Simulation summary

| compound | space group | theory | remark | energy of mixing ΔE_mix (reference states: Ba3Nb2O8 and Pb3Nb2O8, both in space group R-3m) [meV/atom] |
|---|---|---|---|---|
| Nb2PbBa2O8 | #166 | r2SCAN | doubtful: the cell and its end members may not have kept one structure | 19.14 |